Formula & Space group & System & Method & Remark & Result \\
\hline
In-Ga-Zn oxide (amorphous, 5:1:3 metal atomic ratio) & - & metal atom (of those within 4 Å) whose 1s level changes most at interstitial H (charge +1) & r2SCAN ΔSCF & not checked against measurements; a learned potential made the glass; without the cell's charged background, about 0.2 eV higher per unit of positive charge; some sites aren't minima in HSE06; some sites include a lasting rearrangement of the glass & site-averaged Zn 2p CLS (6 Zn sites, site BE minus mean Zn BE in the defect-free film) 0.11 eV; Zn 2p binding energy minus its mean value in the defect-free film (minimum over 6 Zn sites) -0.19 eV; Eb(Zn 2p, highest of 6 Zn sites) − Eb(Zn 2p, defect-free film mean) 0.29 eV \\
AlHf & Cmcm & Al self-interstitial & RPBE + transition-state theory with r2SCAN vibrations & the same calculation in r2SCAN missed its lab check on diffusion in compounds & log10 of the defect diffusion coefficient along the b axis in cm²/s at 300 °C -13.4 \\
Σ17 (334)[1-10] symmetric tilt grain boundary in rock-salt TiN & - & - & PBEsol + Landauer transport & the same calculation in r2SCAN missed its lab check on pure metals' clean boundaries & specific resistance 0.887 fΩ m²; average reflection probability R 53.8 %; Landauer conductance per unit cross-sectional area 0.6066 ×10¹⁵ S/m² \\
Mo & Im-3m & interstitial S, under 1 bar each of H2S and H2, if no compound forms & RPBE on rescaled r2SCAN geometries & not checked against measurements & log10 of the equilibrium concentration of dissolved S in atoms per host atom at 100 °C -58.7; log10 of the equilibrium concentration of dissolved S in atoms per host atom at 400 °C -33.7; log10 of the equilibrium concentration of dissolved S in atoms per host atom at 800 °C -21.9 \\
gaseous AlHFCl & - & name: chlorofluorohydridoaluminium & CCSD(T)//ωB97X-D3(BJ) & - & vertical IE 12.32 eV; adiabatic ionization potential 11.53 eV \\
In-Ga-Zn oxide (amorphous, 1:1:4 metal atomic ratio) & - & Zn atom (neighbours O at 1.97, 1.97, 2.03 and 2.06 Å; nearest metal In at 3.07 Å), defect-free quenched configuration #2 & r2SCAN ΔSCF & not checked against measurements; a learned potential made the glass & core-electron binding energy shift ΔCEBE of Zn 2p from the Zn mean in the defect-free film 0.19 eV \\
gaseous MoCl4(OtBu)⁻ & - & triplet, anion of: (tert-butoxo)tetrachloromolybdenum & ωB97X-D3(BJ) & - & max. Hirshfeld spin on any one Cl atom 0.10; Hirshfeld ρ_spin(OtBu) 0.08 \\
SiO2/Si(001) & - & Si dangling bond (backed by three Si, a model of the Pb1 centre) near the interface, 0.6 Å into the Si from interface 2, total charge 0, reaction: Si• + H2 → Si-H + H & LC-ωPBE + transition-state theory with a kT/h prefactor & one path at one site in one model; the same calculation in HSE06 missed its lab check & base-10 logarithm of the zero-point-corrected forward rate in s⁻¹ at 125 °C 2.1; base-10 logarithm of the zero-point-corrected forward rate in s⁻¹ at 400 °C 6.7 \\